Computed values

Crystal & Space group & System & Functional & Remark & Energy change of the overall reaction per etched atom [eV] \\
\hline
bulk GaF3 & R-3c & etch reaction GaF3(s) + Htfac(g) → GaF2(tfac)(g) + HF(g) (tfac = trifluoroacetylacetonate) & rev-vdW-DF2//r²SCAN+rVV10 & only r2SCAN+rVV10 has a lab check's verdict & 1.46 \\